DFT results

Task: estimate the r²SCAN with HSE06 band edges result for Cl on O's site in ZrSi2O6 [C2/c] (site 8f at 0.14 0.26 0.21) (remark: further charges may be stable).
Answer: transition level ε(+1/0) measured from the VBM 4.64 eV and transition level ε(+1/0) measured down from the CBM 2.15 eV

Q: What does r²SCAN with HSE06 band edges give for Se on Zn's site in MgZn3Se4 [I-42m] (site 2b at 0 0 0.5)?
A: The transition level ε(+2/+1) measured from the VBM is 0.31 eV, the transition level ε(+2/+1) measured down from the CBM is 2.37 eV, the transition level ε(+1/0) measured from the VBM is 0.73 eV, the transition level ε(+1/0) measured down from the CBM is 1.95 eV, the transition level ε(0/-1) measured from the VBM is 1.85 eV and the transition level ε(0/-1) measured down from the CBM is 0.82 eV.

Q: What does HSE06 give for a defect pair of a H interstitial defect and a Sb vacancy in GaSb (remark: v_Sb–H_i(-1) can rearrange into a lower defect; v_Sb–H_i(-3) can rearrange into a lower defect; v_Sb–H_i can rearrange into a lower defect; at or just beyond a band edge in HSE06)?
A: The transition level ε(-1/-3) measured from the VBM is 0.81 eV and the transition level ε(-1/-3) measured down from the CBM is -0.06 eV.

Task: estimate the r²SCAN+rVV10 with HSE06 band edges result for an Al dopant on a Zn site in Cd4ZnSe5 [R3m].
Answer: transition level ε(+1/0) measured from the VBM 1.55 eV and transition level ε(+1/0) measured down from the CBM 0.02 eV

Q: What does HSE06 give for a H interstitial defect in Ag2P3 [C2/m]?
A: The transition level ε(+1/0) measured from the VBM is 1.00 eV and the transition level ε(+1/0) measured down from the CBM is 0.01 eV.

Q: What does r²SCAN+rVV10 with HSE06 band edges give for a S vacancy in I-Cu2WS4?
A: The transition level ε(+1/0) measured from the VBM is 0.40 eV, the transition level ε(+1/0) measured down from the CBM is 1.93 eV, the transition level ε(0/-1) measured from the VBM is 2.29 eV and the transition level ε(0/-1) measured down from the CBM is 0.04 eV.

Q: What does HSE06 give for an Er dopant on an Ag site in Ag2BeGeS4 [I-4] (Wyckoff site 2c, atomic coordinates 0, 0.5, 0.25) (remark: further charges may be stable; 4f levels left out)?
A: The transition level ε(+2/0) measured from the VBM is 1.68 eV and the transition level ε(+2/0) measured down from the CBM is 0.98 eV.

Task: estimate the r²SCAN+rVV10 with HSE06 band edges result for a Pt dopant on a Mo site in 2H-MoS2.
Answer: transition level ε(+1/0) measured from the VBM 0.14 eV, transition level ε(+1/0) measured down from the CBM 1.33 eV, transition level ε(0/-1) measured from the VBM 0.72 eV, transition level ε(0/-1) measured down from the CBM 0.76 eV, transition level ε(-1/-2) measured from the VBM 1.34 eV and transition level ε(-1/-2) measured down from the CBM 0.13 eV